{"formula": "hydroxylated monoclinic HfO2(-111), with 2.3 terminal OH, 2.3 bridging OH and 2.3 H2O per nm²", "case": "O atom (bonded to C; accepting 2 H bonds from O) of intact adsorbed hexafluoroacetylacetone (enol), coverage 0.76 per nm²", "xc": "HSE06 ΔSCF on r²SCAN+rVV10 geometries", "remark": "its lab check passed, but had no case like this; at best metastable, as a reacted form is lower; a bond of the surface opens", "O 1s core-level binding energy (CLBE, from the surface's pre-adsorption vacuum level, aligned to one measured peak) [eV]": 536.31, "ΔEB(O 1s) relative to the substrate line [eV]": 1.59}
{"formula": "hydroxylated α-cristobalite SiO2(101) (single silanols, 4.9 OH/nm²)", "case": "O atom (in CH3AlClO3; bonded to H and O; accepting an H bond from O, donating an H bond to O) of the adsorbed product of the step O-AlMeCl* + O3 → O-AlCl(CH2-OOOH)* (earlier: AlMe2Cl monomer binds at O-H and loses Me as CH4), adsorbed at an areal density of 0.61/nm²", "xc": "r²SCAN ΔSCF on r²SCAN+rVV10 geometries", "remark": "its lab check passed, but had no case like this; the product may have lower forms; less sure, as electrons probably drifted into a level that the hole pulls down", "O 1s core-level binding energy (CLBE, from the surface's pre-adsorption vacuum level, aligned to one measured peak) [eV]": 539.45, "ΔEB(O 1s) relative to the substrate line [eV]": 1.48, "O 1s core-level shift from the substrate line (final-state part only) [eV]": -0.66}